DFT results

With r²SCAN, we obtain for Mn5WNb4 (P4/mmm, #123) a volume-normalized absorption cross section of a small nanosphere in water (400–700 nm) of 7.3 μm²/μm³ and a volume-normalized absorption cross section of a small nanosphere in water (700–1350 nm) of 2.4 μm²/μm³.
With r²SCAN+rVV10, we obtain for Sr2AgSb2 (C2/m) a volume-normalized absorption cross section of a small nanosphere in water (400–700 nm) of 12 μm²/μm³ and a volume-normalized absorption cross section of a small nanosphere in water (700–1350 nm) of 2.0 μm²/μm³.
Calculations on TmPtAs (P63/mmc) with r²SCAN yield a volume-normalized absorption cross section of a small nanosphere in water (400–700 nm) of 16 μm²/μm³ and a volume-normalized absorption cross section of a small nanosphere in water (700–1350 nm) of 6.1 μm²/μm³.
With r²SCAN, we obtain for Fe7Ge (I4/mmm, #139) a volume-normalized absorption cross section of a small nanosphere in water (400–700 nm) of 16 μm²/μm³ and a volume-normalized absorption cross section of a small nanosphere in water (700–1350 nm) of 4.6 μm²/μm³.
With r²SCAN, we obtain for double perovskite OsCaBa2O6 a volume-normalized absorption cross section of a small nanosphere in water (400–700 nm) of 3.8 μm²/μm³ and a volume-normalized absorption cross section of a small nanosphere in water (700–1350 nm) of 0.37 μm²/μm³.
Calculations on RhAu6Zn12 (R-3m) with r²SCAN yield a volume-normalized absorption cross section of a small nanosphere in water (400–700 nm) of 12 μm²/μm³ and a volume-normalized absorption cross section of a small nanosphere in water (700–1350 nm) of 3.2 μm²/μm³.
With r²SCAN, we obtain for Al6Rh (Cmcm, #63) a volume-normalized absorption cross section of a small nanosphere in water (400–700 nm) of 8.8 μm²/μm³ and a volume-normalized absorption cross section of a small nanosphere in water (700–1350 nm) of 2.9 μm²/μm³.
Calculations on TlYb3N (Pm-3m, #221) with r²SCAN yield a volume-normalized absorption cross section of a small nanosphere in water (400–700 nm) of 12 μm²/μm³ and a volume-normalized absorption cross section of a small nanosphere in water (700–1350 nm) of 10 μm²/μm³.